crystal & system & functional & remark & quadrupole coupling eQVzz/h of ¹¹⁵In [MHz] & net spin on the atom (in its Voronoi cell) [electrons] \\
\hline
bixbyite indium(III) oxide & complex formed by Ge at the In position and Zn at the In position, charge +1, spin 1/2, on the In site with 6 O at a mean 2.18 Å and the In site with 6 O at a mean 2.19 Å, about C1 symmetry, nucleus: In with 6 O at 2.14 to 2.26 Å, 4.71 Å from the atom with the most spin & DD-PBE0 on HSE06 geometries & a lower, rearranged state exists & 94.0 & -0.001 \\